Computed values

ZrWRh6 [P4/mmm] / r2SCAN / Zr 4d contribution to N(EF) in states per eV per Zr atom 0.19 / W 5d contribution to N(EF) in states per eV per W atom 0.33 / Rh 4d contribution to N(EF) in states per eV per Rh atom 0.55
Sr2MgAg6 [P-3m1] / r2SCAN / ρλ along the worst axis 18.4 ×10⁻¹⁶ Ω m²
ordered CaZr0.5Ti0.5N2 [P2/m, No. 10] / r2SCAN / hull distance 45 meV per atom / cohesive energy (E_coh) 5.87 eV per atom / calculated density 4.60 g/cm3
Cs2Se2 [Pbam, No. 55] / r2SCAN+rVV10 / splitting of the top two valence bands 0.00 eV
Ni7CoSi8 [P-1, No. 2] / r2SCAN / density of states at the Fermi level 0.24 per eV per atom
CmPN3 [P21] / HSE06 / calculated direct band gap 0.46 eV
NaSb5O8 [P-1, No. 2] / r2SCAN / effective mass of electrons at an angle of 15° to [110] 0.93 m₀ / effective mass of electrons at an angle of 19° to [1−1−1] 2.2 m₀ / effective mass of electrons at an angle of 8° to [01−1] 7.0 m₀
CuHfSnS3 [Pmma] / r2SCAN+rVV10 / electronic density of states N(EF) with SO coupling 0.21 per eV per atom
InZn3CuS5 [P1, No. 1] / r2SCAN / mh* (13° from b) 0.95 m₀ / valence-band hole effective mass at an angle of 13° to a 2.2 m₀ / hole effective mass at 4° from the normal to the ab plane 4.8 m₀
Ta3PuCs2O12 [R-3m, No. 166] / r2SCAN+U / Cs 5p orbital occupancy per atom 6.0 / occupied Cs 5p band center relative to the valence band maximum -6.36 eV / Pu 6d orbital occupancy per atom 1.6 / occupied Pu 6d band center relative to the valence band maximum -3.78 eV / Pu 5f orbital occupancy per atom 4.7 / occupied Pu 5f band center relative to the valence band maximum -2.32 eV
MgK6O4 [P63mc, No. 186] / r2SCAN / electron effective mass m* 0.60 m₀
NdPuSbI2 [P3m1] / r2SCAN+rVV10 / electronic density of states N(EF) with SO coupling 0.57 per eV per atom
Cu2MgCa5 [Immm, No. 71] / r2SCAN / Cu quadrupolar coupling constant CQ (absolute value) 5.65 MHz / frequency of the uppermost Cu NQR line 2.95 MHz
Sr2YWO6 [P21/c] / r2SCAN+U / absolute difference between majority- and minority-spin VBM energies 2.54 eV / opposite-spin conduction band edge above the CBM 0.39 eV
BiAuY4Se2 [P2/m, No. 10] / r2SCAN+rVV10 / absorption cross section per unit volume of a small sphere in water from 400 to 700 nm 19 μm²/μm³ / absorption cross section per unit volume of a small sphere in water from 700 to 1350 nm 11 μm²/μm³
Ca3Ag4Zn4 [C2/m] / r2SCAN / V/N 22 Å³/atom